Crystal, Symmetry, Method, Remark, Result
Sc₄Y, I4/mmm, r2SCAN, -, compression modulus 49 GPa
TlBaS₆I, P6̄m2, r2SCAN, without LO-TO splitting, maximum zone-center phonon frequency (no LO-TO splitting) 643 cm-1
Ti₃TaSi₂Ge₂, Pm, r2SCAN, -, electronic density of states near the Fermi level (within about 0.2 eV) 0.516 states/eV per atom
Ga₃AgBa, I4̄m2, AM05, -, mean atomic volume 22 A^3/atom
AlIn₅P₄Sb₂, P3m1, PET-OMat-S (machine-learned potential), -, lowest zone-centre optic mode frequency (negative when imaginary) 24.24 cm-1
SrBa₂O₃, Immm, mBJ, -, m_e* 0.60 m₀
PtRu₂Nb, P4/mmm, PBEsol, -, mean atomic volume 15 A^3/atom
Zn₄PbSSe₄, I4̄m2, PET-OMAD-S+D3(BJ) (machine-learned potential), -, mean atomic volume 23 A^3/atom